Computed values

SnPbCa2O6 (P21/c), (010) facet, 8.7 Å film by GGA-PBEsol → electron affinity (EA) 5.3 eV
AlCuSTe (Cc), (010) facet, 11.9 Å film by r²SCAN → calculated band gap 1.2 eV
Ti2CN (P-1), point defect V_{C}^{0} (site 1 of 2), 24-atom cell by HSE06 → DOS within ~0.4 eV of EF 0.272 states/eV per atom
TiRu3Al2 (Cmmm) by OFR2 → DOS within ~0.2 eV of EF 0.692 states/eV per atom
Ba3Ti2PbO9 (Amm2), neutral Ti vacancy, 30-atom cell by GGA-PBEsol → mean radial displacement of the defect's first coordination shell (positive outward) 0.146 Å, largest host-atom relaxation distance 0.411 Å
TiCu2 (P63/mmc), (10-10) surface, 8.3 Å film by GGA-PBEsol → work function 4.1 eV
AlIn2ScN4 (I-4), (100) facet, 4.8 Å film by GGA-PBEsol → electron affinity (EA) 3.8 eV
Nb3CN2 (R32), point defect Ta_{Nb} (site 1 of 2), 1 in 24 by MVS → DOS within ~0.4 eV of EF 0.349 states/eV per atom
AuCa2Sr2 (C2/m), point defect K_{Sr}, 1 in 12 by GGA-PBEsol (remark: doubtful: the cells may differ in a second way, such as a distortion that only some of them made, so their differences needn't come from the stated change) → DOS within ~0.4 eV of EF 1.017 states/eV per atom
Si4C (R-3m), (11-20) facet, 3.5 Å film by HSE06 → calculated band gap 0.0 eV; vs experiment: Si0.8C0.2 (alloy, amorphous): band gap = 2.0 eV (film, plasma-deposited from SiH4 and C2H4)
AlTi2N MAX phase, point defect Ta_{Al}, 1 in 8 by r2SCAN+SOC → DOS within ~0.4 eV of EF 0.485 states/eV per atom
Ca2AgCu2 (C2/c), (010) surface, 8.4 Å film by r²SCAN → work function 3.1 eV
IrB, (11-20) slab, about 14 Å thick, with Ru for the outermost Ir by HISS → DOS within ~0.2 eV of EF 0.240 states/eV per atom
PbZrSr2O6 (R3) by SevenNet-l3i5 (machine-learned potential) → incompressibility 116 GPa
Sc6Y6ON11 (P1), far pair by r²SCAN → minimum O–O separation 5.694 Å
SrMnNiAs2 (I-4m2), (100) surface, 8.0 Å film by LDA → DOS within ~0.2 eV of EF 0.684 states/eV per atom, spin polarization P close to the Fermi level -13.62 %, max. atomic spin moment ms 2.524 μ_B
PdCu2Sn2 (P-6m2) by SOGGA → DOS within ~0.2 eV of EF 0.287 states/eV per atom
Zn3CuSr (Cmcm), (100) facet, 12.0 Å film by HSE06 → DOS within ~0.2 eV of EF 0.522 states/eV per atom
ZnCd2Se3 (P3m1), (11-20) facet, 10.5 Å film by r2SCAN+rVV10 → ionisation energy 6.0 eV
ZnBeS2 (Pmn21), (010) facet, 21.7 Å film by WC → electron affinity (EA) 3.2 eV
TaNa3S4 (I-42m), (100) facet, 9.2 Å film by GGA-PBEsol → surface energy γ 0.4 J/m2
Fe2CuInSe4 (I-42m), point defect V_{Fe}^{0}, 32-atom cell by GGA-PBEsol (remark: doubtful: the moment doesn't fit the electron count, so bands are partly filled on this k-mesh) → DOS within ~0.4 eV of EF 0.631 states/eV per atom, spin polarization P close to the Fermi level -6.70 %, net spin magnetic moment per cell 4.319 μ_B, max. atomic spin moment ms 3.099 μ_B
InCdTiCl6 (P312), neutral In interstitial, 27-atom cell by HSE06 → calculated energy separation between the highest filled and lowest empty states 0.271 eV, net spin magnetic moment per cell 4 μ_B, max. atomic spin moment ms 1.524 μ_B
Zr2GaSb3 (P-4m2), neutral Zr-on-Sb antisite (9-fold site), 24-atom cell, from the pure elements by SCAN+rVV10 (remark: doubtful: it includes the strain energy of another functional's geometry) → formation energy E_f 2.6 eV
trirutile VTa2O6, point defect C_{O} (site 1 of 2), 1 in 24 by r²SCAN (remark: not the ground state) → lattice parameter along the a axis 4.747 Å, cell parameter along the c axis 9.158 Å, average nearest-neighbor distance at the 3-coordinate dopant site 1.961 Å, lattice volume change on a per-atom basis -0.478 %
InCu4Gd (F-43m), point defect Cu_{In}^{0}, 24-atom cell by HSE12s → calculated energy separation between the highest filled and lowest empty states 0.000 eV
InPdTiZr (P4mm), (110) facet, 6.4 Å film by r²SCAN → surface energy γ 1.4 J/m2
Si7Ge3Sn4 (P1), point defect Sn_{Ge}^{0} (next to 4 Sn), 28-atom cell, from the pure elements by r²SCAN → formation energy E_f 0.4 eV
Ta3Ti5N4 (P4mm), point defect Cl_{N} (site 4 of 4), 1 in 16 by r²SCAN → DOS within ~0.4 eV of EF 0.668 states/eV per atom
Zn2Cu3Mg (P63/mmc) by GGA-PBEsol → DOS within ~0.4 eV of EF 0.247 states/eV per atom
Al3Cu2NiScY2 (Amm2), point defect Pd_{Cu}, 1 in 8 by GGA-PBEsol → DOS within ~0.4 eV of EF 0.729 states/eV per atom
PdIr4Sc5 (P4/mmm), (110) facet, 6.7 Å film by r²SCAN → surface energy γ 1.9 J/m2